First-principles data

Th2Fe11Co6 [R-3m]; r2SCAN; largest atomic moment: 2.96 μB; magnetisation: 1.69 T; size of the spin polarisation at Fermi level: 41 %; lead of parallel spins over the best other order: 132 meV per magnetic atom
Co3Ni [Pm-3m]; PBE; largest atomic moment: 1.75 μB; magnetisation: 1.52 T; size of the spin polarisation at Fermi level: 75 %; lead of parallel spins over the best other order: 130.2 meV per magnetic atom